DFT results

r²SCAN gives the orthorhombic In5N2PAs2(100) surface (Imm2) (5.9 Å film) a surface energy of 0.71 J/m2.
r²SCAN+SOC gives 6R-tantalum disulfide a density of states within about 0.4 eV of the Fermi level of 0.495 states/eV per atom.
MGGAC gives the (11-20) surface of HfTiV2N4 (R3m) (4.5 Å film) a density of states within about 0.2 eV of the Fermi level of 0.567 states/eV per atom.
GGA-PBEsol predicts that rhombohedral GaAl2B2As5 (R3m) has an elastic constant C33 of 203.9 GPa, an elastic constant C44 of 43.55 GPa, a Poisson's ratio (Hill average) of 0.248, a Vickers hardness (empirical estimate) of 7.875 GPa, a longitudinal speed of sound in a polycrystal of 5.847 km/s and a transverse speed of sound in a polycrystal of 3.385 km/s.
r²SCAN-L gives a mercury substitutional on silver in monoclinic Au6Ag2Zn3 (C2/m) (1 in 6) (remark: doubtful: it includes the strain energy of another functional's geometry) a substitution energy of 0.51 eV.
HSE predicts that the (001) surface of SiGe (Fmmm) (14.6 Å film, hydrogen-capped) has an ionization potential of 4.60 eV.
r²SCAN predicts that the (11-20) surface of Ti2PtAgAl2 (P-6m2) (8.8 Å film) has a density of states within about 0.2 eV of the Fermi level of 0.924 states/eV per atom.
r²SCAN+rVV10 gives monoclinic Sc3Pd2Zn7 (C2/m) a density of states within about 0.4 eV of the Fermi level of 0.684 states/eV per atom.
GGA-PBEsol gives monoclinic NiGeP3 (Cc) a volume of 15.7 Å³/atom.
r²SCAN predicts that a (101)-cut slab of Fe4CoSi (about 11 Å thick (on the ordered crystal's own axes)) has a density of states within about 0.2 eV of the Fermi level of 0.497 states/eV per atom, a spin polarisation near the Fermi level of -35.42 % and a largest spin moment on one atom of 3.128 μB.
GGA-PBEsol predicts that cubic Hf12Co3Pt (Fm-3) has a density of states within about 0.4 eV of the Fermi level of 1.224 states/eV per atom.
HISS predicts that a neutral O vacancy in CaY2AlO (P4/mmm) (30-atom cell) has a density of states within about 0.4 eV of the Fermi level of 0.460 states/eV per atom.